First-principles data

HSE06 on r²SCAN geometries predicts that a Ga atom (bonded to 5 O at 1.85 to 2.20 Å) in amorphous Ga-Zn-O with Ga:Zn = 5:1 (sample 4, generated by quenching, no defect introduced) (remark: such values missed their lab check; a learned potential made the glass) has a C_Q(⁷¹Ga) of 20.0 MHz.